First-principles data

PET-OMAD-S (machine-learned potential) gives Ba$_{2}$CaGe$_{2}$Mg (space group #26) an enthalpy of formation of -0.56 eV atom⁻¹.
HSE predicts that niobium incorporated on the hafnium sublattice (Nb$_{Hf}$) (site 3 of 3) in Hf$_{5}$N$_{6}$Ti (space group #187) (1 in 20) has an energy of substitution of 1.10 eV.
r²SCAN predicts that zinc incorporated on the aluminum sublattice (Zn$_{Al}$) in B2 AlNi (12.5% Zn) has a near-Fermi-level density of states (DOS, window half-width ≈ 0.4 eV) of 0.465 states/eV per atom.
HSE gives rhodium incorporated on the titanium sublattice (Rh$_{Ti}$) in C54-Si$_{2}$Ti (6.25% Rh) a near-Fermi-level density of states (DOS, window half-width ≈ 0.4 eV) of 0.245 states/eV per atom.
r²SCAN gives a (001)-oriented CoCu$_{2}$ surface (space group #139) (11.0 Å film) a work function Φ of 4.48 eV.
GGA-PBEsol predicts that a (010)-oriented Ga$_{2}$Ni$_{4}$SrY$_{2}$ surface (space group #12) (8.1 Å film) has a specific surface energy of 1.46 J/m2.
vdW-DF2 predicts that Ge$_{2}$NbTa$_{2}$ (space group #127) has an enthalpy of formation of -0.05 eV atom⁻¹.
r2SCAN+D3(BJ) predicts that a two-dimensional (2D) nanosheet of PtSe$_{2}$Te$_{2}$Zr (space group #8) (2 layers) (remark: doubtful) has a valence band maximum below the vacuum level of 5.08 eV.
HSE gives a (010)-oriented BaCuLaS$_{3}$ surface (space group #11) (6.1 Å film) a calculated minimum vertical band gap of 1.964 eV.
r²SCAN predicts that a (110)-oriented B2 AlGd surface (7.6 Å film) has a near-Fermi-level density of states (DOS, window half-width ≈ 0.2 eV) of 0.544 states/eV per atom, a spin polarization P close to the Fermi level of 39.83 % and a maximum atom-resolved spin moment of 7.030 μ_B.
HSE predicts that a (101)-oriented La$_{4}$PdRh surface (space group #124) (4.7 Å film) has a calculated bandgap of 0.00 eV.
SCAN predicts that aluminum incorporated on the tin sublattice (Al$_{Sn}$) (site 3 of 6) in GeSi$_{5}$Sn$_{6}$ (space group #6) (1 in 12) has a near-Fermi-level density of states (DOS, window half-width ≈ 0.4 eV) of 0.137 states/eV per atom.
GGA-PBEsol gives MnAlSi (space group P4/nmm) a magnetic moment per atom of 0.53 μB per atom.
GGA-PBEsol gives a (010) surface slab of Ni$_{5}$Si (about 11 Å thick, with Cu for the outermost Ni) a work function Φ of 4.51 eV.
GFN1-xTB (tight binding) predicts that CGe$_{2}$Si (space group #160) has a near-Fermi-level density of states (DOS, window half-width ≈ 0.4 eV) of 0.138 states/eV per atom.
PET-OMat-S (machine-learned potential) predicts that zirconium incorporated on the hafnium sublattice (Zr$_{Hf}$) (10-fold site) in Ga$_{2}$Hf$_{2}$Pt (space group #12) (1 in 12) has an energy of substitution of -0.17 eV.
HSE gives a (110)-oriented At$_{2}$Bi$_{3}$LiO$_{4}$ surface (space group #38) (4.0 Å film) a valence band maximum below the vacuum level of 5.66 eV.
HSE predicts that CoCuIrRh (space group #156) has a magnetic moment per atom of 0.88 μB per atom.
r²SCAN predicts that magnesium incorporated on the chromium sublattice (Mg$_{Cr}$) (4-fold site) in C$_{6}$Cr$_{23}$ (space group #225) (1 in 23) has a near-Fermi-level density of states (DOS, window half-width ≈ 0.4 eV) of 0.826 states/eV per atom.
r²SCAN predicts that a (010)-oriented BiFO$_{3}$S surface (space group #11) (3.5 Å film) has a conduction band minimum below the vacuum level of 3.88 eV.
GGA-PBEsol predicts that C$_{5}$Nb$_{2}$Ti$_{3}$ (space group #12) has a Debye temperature from elastic wave velocities of 876.7 K.
GGA-PBEsol gives Ga$_{2}$Ni$_{2}$Sr (space group #70) (remark: without LO-TO splitting) a highest phonon wavenumber at q = 0 (without LO–TO splitting) of 280 cm^-1.
rev-vdW-DF2 predicts that Sb$_{2}$Se$_{5}$Sn (space group #1) has a calculated max. energy gap near E$_{F}$ of 1.214 eV and a calculated HOMO-LUMO energy gap ΔE$_{HL}$ of 1.214 eV.
WC predicts that tin incorporated on the vanadium sublattice (Sn$_{V}$) in L12 Rh$_{3}$V (1 in 8) has a near-Fermi-level density of states (DOS, window half-width ≈ 0.4 eV) of 0.763 states/eV per atom.